First-principles data

Compound; Symmetry; Case; Functional; Remark; Si-29 contact hyperfine constant [MHz]; Anisotropic part b of the silicon-29 hyperfine interaction (where A∥ = a + 2b) [MHz]
4H-SiC; -; Ir_{i} center, 4H polytype, charge +2, spin 1/2, about Cs symmetry, nucleus: Si with 4 C at 1.85 to 1.94 Å, 2.68 Å from the atom with the most spin; PBEsol on HSE06 geometries; "this charge is never the stable one; sensitive to the k-mesh; the isotropic part lacks core polarization"; -31.9; -1.43
diamond cubic Si; Fd-3m; Se_{Si}–In_{Si} complex, charge 0, spin 1/2, about C3v symmetry, nucleus: Si with 4 Si at 2.36 Å, 4.49 Å from the atom with the most spin, mean of 3 alike; r²SCAN on HSE06 geometries; "probably depends on the cell's size; the isotropic part lacks core polarization"; -9.52; 0.07